DFT results

formula, symmetry, system, functional, remark, binding energy (positive if they attract) (In_Hf(-1) + Sr_Hf(+1) → In_Hf–Sr_Hf(0)) [eV]
monoclinic HfO2, P21/c, strontium-indium pair (SrHf–InHf), HSE06, the host may rearrange around In_Hf–Sr_Hf(0); the host may rearrange around Sr_Hf(+1), 0.79